Calculated properties

## freestanding ZrO2 membrane with (110) faces and 6 cation layers, derived from the tetragonal P42/nmc polymorph, indexing cell: 3.6 × 3.6 × 5.2 Å, adsorbates: none
HSE06 on r2SCAN+rVV10 geometries results
remark: not checked against measurements; it may have no barrier to the lower form; only metastable
surface energy (mean of both faces): 1.78 J/m2
excess energy over the monoclinic bulk crystal (space group P21/c): 586.4 meV per cation
absolute electrostatic potential energy difference between the vacuum regions on either side of the slab: 0.01 eV